Computed values

| Formula | Symmetry | System | Theory | Remark | Result |
|---|---|---|---|---|---|
| RuCoAl | F-43m | neutral Ru-on-Al antisite, 24-atom cell | PBEsol | - | DOS near EF (about ±0.4 eV) 1.015 states/eV per atom; spin polarization ratio near the Fermi energy 0.24 %; total spin moment per cell 16.33 Bohr magnetons; maximum spin magnetic moment on a single atom 1.618 Bohr magnetons |
| LaIrAl2 | R3m | Ni substituting for Ir, 1 in 16 | HSEsol | - | DOS near EF (about ±0.4 eV) 0.548 states/eV per atom |
| PtPdCu6 | P4/mmm | neutral Pd-on-Pt antisite, 32-atom cell | r2SCAN | - | DOS near EF (about ±0.4 eV) 0.374 states/eV per atom |
| CaPtGe | P2₁3 | Sr replacing Ca, 1 out of 8 | PBEsol | - | DOS near EF (about ±0.4 eV) 0.322 states/eV per atom |
| Zr₆C₅ | C2/m | neutral C vacancy (site 1 of 3), 33-atom simulation cell | PBEsol | - | DOS near EF (about ±0.4 eV) 0.334 states/eV per atom |
| ZrNiGe | P4/nmm | - | BLYP | - | DOS near EF (about ±0.4 eV) 0.593 states/eV per atom |
| NbNi2Si2 | I4/mmm | - | PBEsol | - | DOS near EF (about ±0.4 eV) 0.580 states/eV per atom |
| HfTa₃C₂ | P3̄m1 | Na replacing Hf, 16.7% Na doping | r2SCAN | - | DOS near EF (about ±0.4 eV) 0.444 states/eV per atom |
| TiNbGe | I4/mmm | Sn substituting for Nb, 1 in 10 | HSE06 | - | DOS near EF (about ±0.4 eV) 0.398 states/eV per atom |
| ZrNi₃Ge₂Si₂ | Pm | neutral Ni antisite on the Zr site, 32-atom simulation cell | PBEsol | - | DOS near EF (about ±0.4 eV) 0.499 states/eV per atom |
| RuIr₂Co | I4̄m2 | neutral Ir vacancy (site 1 of 2), 32-atom simulation cell | HSE06 | - | DOS near EF (about ±0.4 eV) 0.595 states/eV per atom; spin polarization ratio near the Fermi energy -8.94 %; total spin moment per cell 29.49 Bohr magnetons; maximum spin magnetic moment on a single atom 2.295 Bohr magnetons |
| Pt2Sn3 | P63/mmc | - | HISS | - | DOS near EF (about ±0.4 eV) 0.239 states/eV per atom |
| La₄SnPb₃O₄ | I4mm | - | r2SCAN | doubtful | DOS near EF (about ±0.4 eV) 0.240 states/eV per atom |
| Al₂NP | P4̄m2 | C replacing N, 1 out of 8 | HSE06 | - | DOS near EF (about ±0.4 eV) 0.163 states/eV per atom |
| CaCu₇O₁₂ | Im3̄ | neutral Cu vacancy (6-fold site), 40-atom simulation cell | r2SCAN | - | DOS near EF (about ±0.4 eV) 0.548 states/eV per atom |
| α-Ta₂C | - | Au replacing Ta, 1 out of 18 | r2SCAN | - | DOS near EF (about ±0.4 eV) 0.263 states/eV per atom |